We ran DSH on TaIrSi [F-43m] and found that its calculated smallest direct gap is 1.943 eV.

We ran MACE-MPA-0 (machine-learned potential) on InW3 [Pm-3n] and found that its bulk modulus is 260 GPa.

We ran TASK on Sn2Pb2Se2STe [Cm] (+1% biaxial strain in the (001) plane) and found that its calculated band gap is 0.89 eV.

We ran HSE06 hybrid DFT on ZnNiY2 [Amm2] and found that its lowest optical phonon at the zone centre (negative if imaginary) is 76.18 cm⁻¹.

We ran PET-OMAD-S (machine-learned potential) on Al2CuAg [Pmmm] and found that its energy of formation is -0.12 eV per atom.

When TiPd4 [I4/m] (on the lattice of CrPd4) is calculated with DFT-LDA, the density of states within about 0.2 eV of the Fermi level is 1.028 states/eV per atom.

We ran r2SCAN meta-GGA on ZnCoRhV [I-4m2] (at 20 GPa) (remark: without LO-TO splitting) and found that its top optical phonon is 291 cm⁻¹.

When Cd3MgS3Se [Pm] is calculated with r2SCAN meta-GGA, the mean distance from S to its 4 nearest neighbours is 2.526 Å.